First-principles data

formula; symmetry; case; method; remark; surface energy per unit area [J m-2]
AgAs₂; Pnnm; (001) surface, 6.8 Å film; PBE; -; 0.6
FeRuZr₂Se₂; R3m; (112̄0) surface, 8.4 Å film; RPBE; doubtful: it includes the strain energy of another functional's geometry; 1.1
ScB₂N₃; C2/m; (100) surface, 10.6 Å film; PBE; -; 0.2
B1 zirconium nitride; -; (001) surface, 6.8 Å film; PBEsol; -; 1.6